DFT results

Compound & Space group & System & Theory & Principal ¹³C hyperfine value (smallest in size) [MHz] & Principal ¹³C hyperfine value (middle in size) [MHz] & Principal ¹³C hyperfine value (largest in size) [MHz] & Core-polarization part of the isotropic ¹³C hyperfine coupling [MHz] \\
\hline
diamond (carbon) & - & (Al(C) + V(C)) complex, charge -1, spin 1, about D3d symmetry, nucleus: C with 4 C at 1.54 to 1.55 Å, 2.46 Å from the atom with the most spin, mean of 6 alike & HSE06 & 3.91 & 3.94 & 7.20 & -1.04 \\
4H-SiC & P63mc & Be on Si's site next to Ti on Si's site, 4H polytype, charge -1, spin 1/2, on the hexagonal site of Si and the quasi-cubic site of Si, about C1 symmetry, nucleus: C with 4 Si at 1.88 to 1.90 Å, 2.96 Å from the atom with the most spin & HSE06 & 7.92 & 8.17 & 21.7 & -4.76 \\